First-principles data

1. gas-phase dissociation GaH2(NEt2) → GaH2 + NEt2: PBE0-D3(BJ)//ωB97X-D3(BJ) (remark: not checked against measurements) ΔE_diss(0 K) 3.24 eV
2. gas-phase dissociation SiPh(OMe)2 → SiPh(OMe) + OCH3: B2GP-PLYP-D3(BJ)//ωB97X-D3(BJ) (remark: not checked against measurements) ΔE_diss(0 K) 3.26 eV